Formula; Space group; Theory; Remark; Energy difference ΔE with respect to the P4/ncc phase [meV atom⁻¹]
WO3; P-421m; CHGNet 0.3.0 (machine-learned potential); doubtful; -0.570